Calculated properties

crystal	case	functional	remark	result
CHCCHCCCHCHO(ads) → CHCCHCCCHCO(ads) + H(ads) on the Ru(10-11) surface	-	harmonic transition-state theory on RPBE//rev-vdW-DF2	-	log10 of the forward rate constant in s⁻¹ (200 °C) 12.5; log10 of the forward rate constant in s⁻¹ (300 °C) 12.6; log10 of the forward rate constant in s⁻¹ (400 °C) 12.6; log10 of the backward rate constant in s⁻¹ (300 °C, per site at unit coverages) 7.0; log10 of the reaction probability per collision from the gas (300 °C) 0.0
formation of MoOCl4* and NH2* from MoO(NH2)Cl4* on the Mo/N-terminated (001) facet of β-phase Mo2N	-	harmonic transition-state theory on r²SCAN+rVV10//rev-vdW-DF2	the same calculation in rev-vdW-DF2 missed its lab check on barriers; may include the slab's own magnetism; the barrier may be too low, as DFT didn't follow the whole path	log10 of the forward rate constant in s⁻¹ (200 °C) 6.4; log10 of the forward rate constant in s⁻¹ (300 °C) 7.5; log10 of the forward rate constant in s⁻¹ (400 °C) 8.3
dissociation of adsorbed cyclo[C(CHCH2)CHCHCHCH] into cyclo[C(CHCH)CHCHCHCH]* and H* on Rh(111)	-	harmonic transition-state theory on r²SCAN+rVV10//rev-vdW-DF2	the same calculation in rev-vdW-DF2 missed its lab check on barriers; the slab's lower magnetic state isn't used	log10 of the forward rate constant in s⁻¹ (200 °C) 9.0; log10 of the forward rate constant in s⁻¹ (300 °C) 9.7; log10 of the forward rate constant in s⁻¹ (400 °C) 10.2; log10 of the backward rate constant in s⁻¹ (300 °C, per site at unit coverages) 7.9
surface reaction AlH2I* → AlHI* + H* on the Al-terminated γ-TiAl(110) surface	-	harmonic transition-state theory on optB88-vdW//rev-vdW-DF2	the same calculation in rev-vdW-DF2 missed its lab check on barriers; a bond is so stretched that an adsorbate may be little more than its pieces	log10 of the forward rate constant in s⁻¹ (200 °C) 11.3; log10 of the forward rate constant in s⁻¹ (300 °C) 11.6; log10 of the forward rate constant in s⁻¹ (400 °C) 11.8
the reaction RhH(PF3)4* → RhH(PF3)3* + PF3* on Si-terminated MnP-type RhSi(011) (axes b < a < c) precovered with 5.1 I per nm²	1.58 nm² cell	harmonic transition-state theory on rev-vdW-DF2	this method missed its lab check on clean surfaces' barriers; the layer rearranges into a higher form than its reference, and a lower one may exist; the search may have missed a lower arrangement of the layer; may be too fast, as any rise to the separated fragments isn't counted	log10 of the forward rate constant in s⁻¹ (200 °C) 1.5; log10 of the forward rate constant in s⁻¹ (300 °C) 3.4; log10 of the forward rate constant in s⁻¹ (400 °C) 4.8; log10 of the reaction probability per collision from the gas (300 °C, if the layer doesn't block it) -11.1
bond scission of adsorbed SiH3N(CH3)2 that gives N(CH3)2* and SiH3* on Si-terminated MoSi2(112) with the tetragonal crystal structure	-	harmonic transition-state theory on optB88-vdW//rev-vdW-DF2	the same calculation in rev-vdW-DF2 missed its lab check on barriers	log10 of the forward rate constant in s⁻¹ (200 °C) 7.8; log10 of the forward rate constant in s⁻¹ (300 °C) 8.6; log10 of the forward rate constant in s⁻¹ (400 °C) 9.1; log10 of the backward rate constant in s⁻¹ (300 °C, per site at unit coverages) 1.5; log10 of the reaction probability per collision from the gas (300 °C) 0.0
reaction AlH2(Me-amd)* → AlH(Me-amd)* + H* on Al-terminated θ-CuAl2(001)	Me-amd: N,N'-dimethylacetamidinate	harmonic transition-state theory on rev-vdW-DF2	this method missed its lab check on barriers	log10 of the forward rate constant in s⁻¹ (200 °C) 6.8; log10 of the forward rate constant in s⁻¹ (300 °C) 8.0; log10 of the forward rate constant in s⁻¹ (400 °C) 8.9; log10 of the backward rate constant in s⁻¹ (300 °C, per site at unit coverages) 10.4; log10 of the reaction probability per collision from the gas (300 °C) 0.0
PH3(ads) → PH2(ads) + H(ads) on the Ir(111) surface	-	harmonic transition-state theory on r²SCAN+rVV10//rev-vdW-DF2	the same calculation in rev-vdW-DF2 missed its lab check on barriers; the saddle is mainly another motion than the bond's breaking	log10 of the forward rate constant in s⁻¹ (200 °C) 9.5; log10 of the forward rate constant in s⁻¹ (300 °C) 9.9; log10 of the forward rate constant in s⁻¹ (400 °C) 10.2; log10 of the backward rate constant in s⁻¹ (300 °C, per site at unit coverages) 2.4; log10 of the reaction probability per collision from the gas (300 °C) 0.0
the reaction NH3* → NH2* + H* on Mo(110) precovered with 1.1 PhEt per nm²	1.75 nm² cell, PhEt: ethylbenzene	harmonic transition-state theory on r²SCAN+rVV10//rev-vdW-DF2	the same calculation in rev-vdW-DF2 missed its lab check on clean surfaces' barriers	log10 of the forward rate constant in s⁻¹ (200 °C) 5.7; log10 of the forward rate constant in s⁻¹ (300 °C) 6.9; log10 of the forward rate constant in s⁻¹ (400 °C) 7.6; log10 of the backward rate constant in s⁻¹ (300 °C, per site at unit coverages) -1.8
surface reaction CH3CCH3(ads) + O(ads) → CH3CCH2(ads) + OH(ads) on W(110)	-	harmonic transition-state theory on rev-vdW-DF2	this method missed its lab check on barriers	log10 of the forward rate constant in s⁻¹ (200 °C, per site at unit coverages) 1.3; log10 of the forward rate constant in s⁻¹ (300 °C, per site at unit coverages) 3.4; log10 of the forward rate constant in s⁻¹ (400 °C, per site at unit coverages) 4.8; log10 of the backward rate constant in s⁻¹ (300 °C, per site at unit coverages) 4.4
surface reaction TiI4(ad) → TiI3(ad) + I(ad) on the Si termination of C54-TiSi2(111) in the presence of 10.3 preadsorbed Cl atoms per nm²	cell cross-section 1.36 nm^2	harmonic transition-state theory on rev-vdW-DF2	this method missed its lab check on clean surfaces' barriers; the surface itself rearranges; the layer rearranges into a lower form than its reference; it may split as it lands; the layer has a lower arrangement that the search missed; counts from the reactant's rearranged layer; the top may be too high, as its layer is in a higher form than the reactant's; may include a further rebuilding of the surface; may be too fast, as any rise to the separated fragments isn't counted	log10 of the forward rate constant in s⁻¹ (200 °C) -2.9; log10 of the forward rate constant in s⁻¹ (300 °C) -0.3; log10 of the forward rate constant in s⁻¹ (400 °C) 1.5
AlClI3* → AlClI2* + I* on Al/Co-terminated CoAl(110)	-	harmonic transition-state theory on RPBE//rev-vdW-DF2	the saddle is mainly another motion than the bond's breaking	log10 of the forward rate constant in s⁻¹ (200 °C) 11.4; log10 of the forward rate constant in s⁻¹ (300 °C) 11.5; log10 of the forward rate constant in s⁻¹ (400 °C) 11.7
loss of one H atom from adsorbed CH2C to the surface, forming CHC* and H*, on Al-terminated Al3Ti(110)	-	harmonic transition-state theory on rev-vdW-DF2	this method missed its lab check on barriers	log10 of the forward rate constant in s⁻¹ (200 °C) 1.7; log10 of the forward rate constant in s⁻¹ (300 °C) 3.7; log10 of the forward rate constant in s⁻¹ (400 °C) 5.1; log10 of the backward rate constant in s⁻¹ (300 °C, per site at unit coverages) 7.1
dissociation of cyclic CH(SiH)CHCHCHCH* into (Cp)* + SiH* on Si-terminated TaSi2(10-12)	-	harmonic transition-state theory on rev-vdW-DF2	this method missed its lab check on barriers	log10 of the forward rate constant in s⁻¹ (200 °C) 6.9; log10 of the forward rate constant in s⁻¹ (300 °C) 8.3; log10 of the forward rate constant in s⁻¹ (400 °C) 9.2; log10 of the backward rate constant in s⁻¹ (300 °C, per site at unit coverages) 8.0
reaction Ni(dmap)2* + H* → Ni(dmap)* + Hdmap* on Si-terminated NiSi2(111)	Hdmap: 1-dimethylamino-2-propanol, dmap: 1-dimethylamino-2-propoxide	harmonic transition-state theory on r²SCAN+rVV10//rev-vdW-DF2	the same calculation in rev-vdW-DF2 missed its lab check on barriers; the path may rise further; only an estimate, as no saddle converged	log10 of the forward rate constant in s⁻¹ (200 °C, per site at unit coverages) -3.6; log10 of the forward rate constant in s⁻¹ (300 °C, per site at unit coverages) -0.8; log10 of the forward rate constant in s⁻¹ (400 °C, per site at unit coverages) 1.2; log10 of the backward rate constant in s⁻¹ (300 °C, per site at unit coverages) -20.9
the reaction Ni(Me-amd)2* → Ni(Me-amd)* + Me-amd* on Ni/Si-terminated NiSi(111)	Me-amd: N,N'-dimethylacetamidinate	harmonic transition-state theory on rev-vdW-DF2	this method missed its lab check on barriers	log10 of the forward rate constant in s⁻¹ (200 °C) 10.7; log10 of the forward rate constant in s⁻¹ (300 °C) 11.1; log10 of the forward rate constant in s⁻¹ (400 °C) 11.3; log10 of the backward rate constant in s⁻¹ (300 °C, per site at unit coverages) -0.2; log10 of the reaction probability per collision from the gas (300 °C) 0.0